Simulation summary

At the vdW-DF-C09 level, MgCd2Hg2Te5 (Imm2, orthorhombic) (remark: doubtful: it includes the strain energy of another functional's geometry) shows an energy of formation of -0.3 eV per atom.
According to PET-MAD-S 1.6 (machine-learned potential), PdNb2Se6 (C2/m, monoclinic) (remark: doubtful: it includes the strain energy of another functional's geometry) has an energy of formation of -0.8 eV per atom.
At the rMS-RPBEl level, TaRu6Ga5 (Cmmm, orthorhombic) (remark: doubtful: it includes the strain energy of another functional's geometry) shows an energy of formation of -0.4 eV per atom.
At the r2SCAN+SOC level, AuInTe2 (I-42m, tetragonal) shows an energy of formation of -0.3 eV per atom.